DFT results

When an O atom (bonded to 4 In; 2.90 Å from the defect) at an O vacancy holding two H (charge 0; as two H on metals; the missing O was bonded to 2 In and 2 Zn; nearest metals Zn at 2.1 Å, In at 2.3 Å, In at 2.5 Å, In at 3.0 Å and Zn at 3.3 Å) in amorphous In-Zn oxide (In:Zn = 2:1) is calculated with LAK on r²SCAN geometries (remark: such values missed their lab check; a learned potential made the glass; includes a lasting rearrangement of the glass), the C_Q(¹⁷O) is -2.45 MHz.
We ran HSE06 on r²SCAN geometries on an O atom (bonded to 4 In; 3.90 Å from the defect) at interstitial H (charge -1; as a hydroxyl; nearest metals In at 2.5 Å, In at 2.5 Å, In at 2.6 Å, In at 2.8 Å and In at 3.2 Å) in amorphous oxide of In and Ga in the atomic ratio 3:1 (remark: such values missed their lab check; a learned potential made the glass; metals trap two of the electrons, and in HSE06 such forms are almost never as stable as charge +1; includes a lasting rearrangement of the glass) and found that its C_Q(¹⁷O) is 2.20 MHz.
When W(Al) in tetragonal InAlP2 in P-4m2 is calculated with r²SCAN (remark: this charge state isn't settled), the shortest W–P bond length, q = 0 is 2.36 Å and the W displacement from the ideal lattice site, charge state 0 is 0.00 Å.
We ran HSE06 + Boltzmann transport with a constant mean free path on orthorhombic Nb7B4C4 in Immm (r2SCAN-relaxed structure, a < b < c) (remark: the same calculation in r2SCAN missed its lab check; so anisotropic that a polycrystal's value can lie far from the mean) and found that its normal Hall coefficient at 295 K (low field along a, negative for n-type conduction) is -6.97 ×10⁻¹⁰ m³/C, its ordinary Hall effect (OHE) coefficient in a weak b-axis magnetic field at 295 K (negative for electrons) is -6.69 ×10⁻¹⁰ m³/C, its normal Hall coefficient at 295 K in a weak magnetic field parallel to c (negative for n-type conduction) is -2.48 ×10⁻¹⁰ m³/C and its low-field ordinary Hall constant at 295 K, averaged over field directions (positive if hole-like) is -5.38 ×10⁻¹⁰ m³/C.
We ran HSE on the Y(Zr)–F(O) center in monoclinic ZrO2 in P21/c (charge -1, spin 1/2, on the O site with 3 Zr at a mean 2.09 Å, about C1 symmetry, nucleus: Zr with 6 O at 2.09 to 2.30 Å and 1 F at 2.18 Å, with the most spin) and found that its site spin magnetisation (Voronoi-cell integration) is 0.335 electrons, its atomic s spin population ρs (PAW sphere) is 0.022 electrons, its d-orbital spin population in the atom's PAW sphere is 0.250 electrons and its atomic f spin population ρf (PAW sphere) is 0.001 electrons.
When AlSb (space group F-43m) doped with Be to 1.1×10²¹ cm⁻³ (6.25% substitution of Al) (ordered neutral dopants, r2SCAN+rVV10 lattice parameters of the pristine host, spin-orbit coupling neglected) is calculated with TASK on r²SCAN geometries (remark: not checked against measurements), the hole Fermi energy measured down from the top of the valence band is 0.281 eV and the EC − EF is 2.326 eV.
When vacancy-assisted chromium migration in tetragonal Ti2N in P42/mnm (substitutional on the Ti site, paired with a Ti vacancy, chemical potentials limited by the elemental phases or spontaneous vacancy formation, competing compounds neglected) is calculated with RPBE on r²SCAN geometries (remark: the same calculation in r2SCAN missed its lab check; diffusion in real samples may be far faster), the Ti-rich activation energy for diffusion via equilibrium vacancies is 5.55 eV and the N-rich activation energy for diffusion via equilibrium vacancies is 3.77 eV.
We ran ωB97M-V/SMD//B3LYP-D4 on the aqueous cleavage of the Si-C bond of SiF3-CH2SiH3 (a cluster model of SiC or SiCO) by F⁻ with NH4⁺ (3 further explicit waters, etchant at 1 mol/L, its parts already together, associative path) (remark: this method missed its lab check; the change with temperature is unreliable) and found that its Gibbs energy of activation at 80 °C taken as the largest increase from the reactants or any preceding minimum on or off the reaction path is 123.7 kJ mol⁻¹ and its common logarithm of the transition-state theory (TST) rate per bond per second with 1 molar pre-associated etchant at 80 °C is -5.4.
We ran PBEsol ΔSCF on r²SCAN+rVV10 geometries on a C atom (bonded to 3 H and N; C-N 1.45 Å; one of 4 alike) of intact adsorbed ZrCp(NMe2)3 on (2×1)-reconstructed Si(100) surface with each dimer atom capped by one F (adsorption density 0.85 nm⁻²) (remark: its lab check passed, but had no case like this; at best metastable, as a reacted form is lower) and found that its C 1s core ionization energy (relative to the vacuum level of the surface with no adsorbate, calibrated using one experimental peak) is 291.42 eV.
When a Si atom (bonded to 1 O at 1.69 Å and 3 Si at 2.34 to 2.54 Å; 1.3 Å from the defect's centre; 0.5 Å into the Si from the Si/SiO2 interface at the channel's lower face) at an O vacancy (charge 0; 0.2 Å into the Si from the Si/SiO2 interface at the channel's lower face) in a stack of HfO2/SiO2 gate stack on Si(001) is calculated with r²SCAN ΔSCF on HSE06 geometries (remark: atoms' shifts narrowly missed their lab check; one small model of the interface; the frozen core made Si's shifts 12% too large in test molecules), the Si 2p binding energy shift with respect to the average in the interior of defect-free silicon is 1.24 eV.
When the Vac(Zr)–Ta(Hf) center in HfZrO4 in Pc (ferroelectric orthorhombic phase with alternating (001) planes of Hf and Zr, q = -1) is calculated with r²SCAN, the avg. Bader charge (2 O sites, 2.9 Å from defect center) is -1.33 e, the Bader effective charge of an individual O atom at a distance of 3.1 Å from the defect center is -1.28 e, the Bader effective charge of an individual O atom at a distance of 3.4 Å from the defect center is -1.30 e, the Bader effective charge of an individual O atom at a distance of 3.6 Å from the defect center is -1.31 e, the Bader effective charge of an individual O atom at a distance of 3.7 Å from the defect center is -1.32 e and the Bader effective charge of an individual Zr atom at a distance of 4.0 Å from the defect center is 2.67 e.
We ran TASK on a Si dangling bond (backed by two O and one Si) with added S near the interface of SiO2 on Si(110) (1.4 Å into the amorphous SiO2 from interface 1) (remark: one site in one model; a metastable level in HSE06; a lower structure may be missing; the passivant also bonds to other atoms; the same calculation in HSE06 missed its lab check) and found that its thermodynamic transition level ε(+1/0) relative to the Si valence band maximum is 0.09 eV.